Simulation summary

scheelite-type SrWO$_{4}$, (110) biaxial strain, ε = -2.4%
functional: r2SCAN
theoretical VBM–CBM gap: 4.74 eV

CoPt5Zn4 (P4/mmm), +1% biaxial strain in the (001) plane
functional: HSE06
theoretical VBM–CBM gap: 0.00 eV

LaLiCdAs$_{2}$ (P3m1)
functional: LDA
theoretical VBM–CBM gap: 0.75 eV

C$_{6}$H$_{4}$F$_{4}$Br$_{2}$As$_{2}$ (P$\bar{1}$)
functional: HSE06+D3
theoretical VBM–CBM gap: 2.86 eV

Ba$_{3}$NiO$_{4}$ (R$\bar{3}$c)
functional: HSEsol
theoretical VBM–CBM gap: 3.36 eV

Cu$_{2}$CdIn$_{2}$Se$_{5}$ (Cm), (001) in-plane biaxial strain of +1.6%, no out-of-plane cell relaxation
functional: PBE0
theoretical VBM–CBM gap: 1.17 eV

HgMg4S2Te3 (R3m)
functional: HSE06
theoretical VBM–CBM gap: 1.16 eV

RbErS2 (R-3m), +1% uniaxial strain along [1-100]
functional: HSE06
remark: doubtful: the k-points may have missed a band edge, or a crossing of bands
theoretical VBM–CBM gap: 3.19 eV

CaFeSb$_{2}$ (P4/nmm)
functional: optB86b-vdW+SOC
theoretical VBM–CBM gap: 0.00 eV

montroydite (HgO) (Pnma), uniaxial strain ε = -1.5% along [100]
functional: HSE06@PBE
theoretical VBM–CBM gap: 2.26 eV
experiment: unstrained HgO (Pnma): band gap 2.2 eV

InSb$_{3}$S$_{2}$Te$_{4}$ (Pm), (001) in-plane biaxial strain of +2%, no out-of-plane cell relaxation
functional: GW (G0W0@HSE06)
theoretical VBM–CBM gap: 0.66 eV

Y3AlN (Pm-3m)
functional: PBEsol
theoretical VBM–CBM gap: 0.00 eV

InWN3 (Pmc21), +2% biaxial strain in the (001) plane
functional: LDA
theoretical VBM–CBM gap: 0.99 eV

B1 InAs, pressurized to 3 GPa
functional: HSE06
theoretical VBM–CBM gap: 0.00 eV
experiment: InAs (cubic, F-43m) at ambient pressure: band gap 0.36 eV (300 K)

Ge$_{2}$SnTe$_{4}$ (C2/m)
functional: GAM
theoretical VBM–CBM gap: 0.00 eV

15R-SiC, uniaxial strain ε = -0.8% along [1$\bar{1}$00]
functional: GFN1-xTB (tight binding)
theoretical VBM–CBM gap: 2.24 eV
experiment: unstrained SiC (15R, R3m): band gap 3.02 eV